DFT results

SrCuPtGe2 in I-4m2 by optPBE-vdW -> electronic density of states near the Fermi level (within about 0.2 eV) 0.492 states/eV per atom
AgAuO2 in Pmmm by r2SCAN -> electronic density of states near the Fermi level (within about 0.2 eV) 0.212 states/eV per atom, average electron speed at the Fermi level 3.017 10⁵ m/s